DFT results

crystal  space group  case  method  remark  result
BeCdGe2As4  I-4  -  r2SCAN meta-GGA  -  largest component of the Pockels tensor 3.52 pm/V; largest EO figure of merit n³r 166 pm/V; maximum electro-optic figure of merit n³r/ε (ε along the field) 11.2 pm/V
Mn2C  Pnnm  -  r2SCAN meta-GGA  -  phonon free energy at 50 K 63 meV/atom; phonon free energy at 100 K 62 meV/atom; phonon free energy at 200 K 53 meV/atom; phonon free energy at 298 K 36 meV/atom; phonon free energy at 600 K -52 meV/atom; phonon free energy at 1000 K -224 meV/atom
Ga5P3Se2S  Pmm2  -  r2SCAN meta-GGA  -  frequency of the strongest IR mode 359 cm-1; integrated intensity of the strongest infrared absorption band 608 km/mol; combined IR intensity of all vibrational modes 3146 km/mol; highest polar longitudinal optical phonon frequency 420 cm-1
AuGaCr4S8  F-43m  -  r2SCAN and PBEsol+U  -  ion-clamped dielectric constant 11.7; ionic dielectric constant ε_ion 2.42; refractive index 3.42; birefringence 0.000; normal-incidence reflectance below the band gap 0.299; electronic polarizability 47.6 Å³ per formula unit
CaRuF6  R-3  -  r2SCAN meta-GGA  -  enthalpy of formation -2.8 eV per atom
MgGeP2  P-4m2  -  HSE06 hybrid DFT  -  ion-clamped dielectric constant 8.19; refractive index 2.86; birefringence 0.133; normal-incidence reflectance below the band gap 0.232; electronic polarizability 14.8 Å³ per formula unit
Sb2Te5  C2/m  -  r2SCAN + SOC  The undoped crystal's own electrons and holes change the coefficient by 10 μV/K or more up to 10¹⁹ per cm³ at 600 K and up to 10¹⁹ at 900 K, and the second set's often at heavier doping and lower temperature too. Those values, of which some even have their sign reversed, hang on the gap, and on giving electrons and holes the same relaxation time. r2SCAN usually makes a gap too narrow. HSE06 gives these bands a gap of 0.49 eV  smallest eigenvalue of the σ/τ tensor at zero doping and 300 K 0.0010 ×10¹⁸ per Ω m s; smallest eigenvalue of the σ/τ tensor at zero doping and 600 K 0.057 ×10¹⁸ per Ω m s; smallest eigenvalue of the σ/τ tensor at zero doping and 900 K 0.28 ×10¹⁸ per Ω m s
Ca5MgSe6  C2/m  conduction electrons  r2SCAN + SOC  -  Seebeck coefficient S at T = 900 K and doping concentration 1e+18 cm⁻³ -640 μV K⁻¹; Seebeck coefficient S at T = 900 K and doping concentration 1e+19 cm⁻³ -442 μV K⁻¹; Seebeck coefficient S at T = 900 K and doping concentration 1e+20 cm⁻³ -248 μV K⁻¹; Seebeck coefficient S at T = 900 K and doping concentration 1e+21 cm⁻³ -84 μV K⁻¹
normal spinel Mg2TiO4  -  holes  HSE06 + SOC  -  Seebeck coefficient S at T = 300 K and doping concentration 1e+18 cm⁻³ 809 μV K⁻¹; Seebeck coefficient S at T = 300 K and doping concentration 1e+19 cm⁻³ 611 μV K⁻¹; Seebeck coefficient S at T = 300 K and doping concentration 1e+20 cm⁻³ 413 μV K⁻¹; Seebeck coefficient S at T = 300 K and doping concentration 1e+21 cm⁻³ 221 μV K⁻¹
Ti3Pt4Sb4  I-42m  at 600 K  r2SCAN meta-GGA  -  phonon frequency below which 50% of the heat is carried for a grain size of 100 nm 55 cm-1; phonon frequency below which 90% of the heat is carried for a grain size of 100 nm 97 cm-1
Cs2NaVCl6  Fm-3m  -  r2SCAN+U+rVV10  -  enthalpy of formation -2.0 eV per atom
Cu2CdGeSe2S2  C2  at 300 K  r2SCAN meta-GGA  -  lattice contribution to the thermal conductivity 3.7 W/mK; κL (isotopically pure) 3.7 W/mK; κ_lat (grain size 100 nm) 1.7 W/mK; lattice thermal diffusivity 2.0 mm²/s; CV/V 1.81 MJ/(m³ K); heat-capacity-weighted anharmonic phonon linewidth as a percentage of frequency 3.3
Ba2LaInO5  Cmc21  -  HSE06 hybrid DFT  -  ion-clamped dielectric constant 3.92; refractive index 1.98; birefringence 0.080; normal-incidence reflectance below the band gap 0.108; electronic polarizability 18.6 Å³ per formula unit
C6H8BKN4  Cmc2_1  -  r2SCAN+rVV10 and r2SCAN  -  frequency of the strongest IR mode 2476 cm-1; integrated intensity of the strongest infrared absorption band 410 km/mol; combined IR intensity of all vibrational modes 2706 km/mol; highest polar longitudinal optical phonon frequency 3243 cm-1
Ba2PdO3  Immm  -  HSE06 hybrid DFT  -  ion-clamped dielectric constant 4.72; refractive index 2.17; birefringence 0.208; normal-incidence reflectance below the band gap 0.137; electronic polarizability 13.9 Å³ per formula unit
YB  Cmcm  -  r2SCAN meta-GGA  -  phonon energy at which the cumulative resistivity at 77 K reaches 50% of its total 16 meV
La3BiO3  C2/m  at 300 K  r2SCAN meta-GGA  -  lattice contribution to the thermal conductivity 2.2 W/mK; κL (isotopically pure) 2.2 W/mK; κ_lat (grain size 100 nm) 1.6 W/mK; lattice thermal diffusivity 1.3 mm²/s; CV/V 1.67 MJ/(m³ K); heat-capacity-weighted anharmonic phonon linewidth as a percentage of frequency 3.5
Ta5Ge3  I4/mcm  -  r2SCAN meta-GGA  -  1D u_rms(Ta) at 0 K 0.028 Å; 1D u_rms(Ge) at 0 K 0.036 Å
HgCd2S3  Cmc21  -  HSE06 + SOC  -  intrinsic σ/τ at 900 K 0.00030 ×10¹⁸ per Ω m s
Ru7B3  P6_3mc  at 600 K  r2SCAN meta-GGA  metallic, and in good metals electrons carry most of the heat; by r2SCAN, their part is 5.3 W/(m K) at 300 K; the lattice part leaves out scattering by electrons, so may be too high  lattice contribution to the thermal conductivity 2.1 W/mK; κL (isotopically pure) 2.1 W/mK; κ_lat (grain size 100 nm) 1.8 W/mK; lattice thermal diffusivity 0.60 mm²/s; CV/V 3.49 MJ/(m³ K); heat-capacity-weighted anharmonic phonon linewidth as a percentage of frequency 5.3
LuCu2O4  C2/c  -  r2SCAN meta-GGA  -  wavenumber shift per unit pressure of the highest-lying mode 4.0 cm-1/GPa; −d ln ω_max/d ln V 1.10; γ_min for phonon modes with ω ≥ 50 cm-1 0.18; modulus of volume elasticity 179 GPa
CuInTeS  Cc  -  r2SCAN meta-GGA  -  isotropic average of the static dielectric tensor 13.5; mean energy ⟨ħω⟩ of the polar phonon modes 27 meV; average phonon energy ⟨ħω⟩ 19 meV
K4MgBr6  R-3c  -  r2SCAN+rVV10  -  phonon free energy at 50 K 19 meV/atom; phonon free energy at 100 K 11 meV/atom; phonon free energy at 200 K -18 meV/atom; phonon free energy at 298 K -59 meV/atom; phonon free energy at 600 K -228 meV/atom; phonon free energy at 1000 K -513 meV/atom
Mg2MnSnO6  R3  -  r2SCAN+U and HSE06  -  maximum longitudinal piezoelectric coefficient e33* 0.39 C m⁻²; maximum longitudinal piezoelectric coefficient d33* 2.2 pC/N; highest shear-mode piezoelectric charge coefficient 3.5 pC/N; hydrostatic piezoelectric strain coefficient (magnitude) 0.3 pC/N; maximum longitudinal piezoelectric voltage coefficient g33* 16.6 mV m/N; largest electromechanical coupling k_t² 0.4 %
LaMg2ZnP3  P6_3/mmc  -  r2SCAN meta-GGA  -  electron Fröhlich coupling constant 0.962; Eb (electron polaron) 30 meV; electron effective mass including polaronic renormalisation 0.62 m_e; ⟨ħω_LO⟩ 31 meV
BaCa4Se5  C2/m  -  r2SCAN+rVV10  -  1D u_rms(Ba) at 0 K 0.038 Å; 1D u_rms(Ca) at 0 K 0.053 Å; 1D u_rms(Se) at 0 K 0.044 Å
CsCdAuS2  Cmme  -  r2SCAN+rVV10  -  average second-order on-site IFC of Cs atoms 24 N/m; average second-order on-site IFC of Cd atoms 90 N/m; average second-order on-site IFC of Au atoms 120 N/m; average second-order on-site IFC of S atoms 118 N/m
SrRh2P2  I4/mmm  Rh 3d core level, reference: rhodium, in space group 225  r2SCAN meta-GGA  -  XPS binding energy referenced to EF 307.83 eV; BE shift 0.63 eV; initial-state shift 0.53 eV; BE shift due to core-hole screening 0.10 eV
BiFeTaO6  P42nm  -  r2SCAN+U  has imaginary modes; without LO-TO splitting  maximum zone-center phonon frequency (no LO-TO splitting) 780 cm-1
ErBi2O4Br  P4/mmm  -  r2SCAN meta-GGA  -  u_rms of Er along c at 298 K 0.087 Å; square root of the mean-square displacement (MSD) of Er along an axis normal to c at 298 K 0.070 Å; u_rms of Bi along c at 298 K 0.076 Å; square root of the mean-square displacement (MSD) of Bi along an axis normal to c at 298 K 0.073 Å; u_rms of O along c at 298 K 0.094 Å; square root of the mean-square displacement (MSD) of O along an axis normal to c at 298 K 0.079 Å
RbSm(CO3)2  C2/c  -  r2SCAN meta-GGA  4f levels left out  computed Eg 4.8 eV
MnCoRhGe  F-43m  -  r2SCAN meta-GGA  -  first moment of the normalized manganese partial phonon density of states 231 cm-1; first moment of the normalized cobalt partial phonon density of states 190 cm-1; first moment of the normalized rhodium partial phonon density of states 166 cm-1; first moment of the normalized germanium partial phonon density of states 179 cm-1